Computed values

formula  symmetry  case  functional  net spin magnetic moment per cell [μ_B]  maximum local spin moment [μ_B]
FO4PV  P-1, no. 2  neutral P-on-vanadium antisite (P_V) (site 2 of 2), 28-atom simulation cell  GGA-PBEsol  4  1.127
FeLiO3  R-3, no. 148  neutral Li-on-Fe antisite (Li_Fe), 40-atom simulation cell  r²SCAN  3  2.453
Ba2O5W  Pnma, no. 62  Co at the W position (Co_W), substituted fraction x = 1/4  GGA-PBEsol  3  1.502
FeK2NaO3  Cmme, no. 67  N at the O position (N_O) (next to 1 Fe), substituted fraction x = 1/12  r2SCAN+rVV10  1  3.652